First-principles data

| crystal | symmetry | functional | birefringence Δn (n$_{e}$ − n$_{o}$) |
|---|---|---|---|
| copper silver iodide (Cu$_{3}$AgI$_{4}$) | P$\bar{4}$3m | GGA-PBEsol | 0.000 |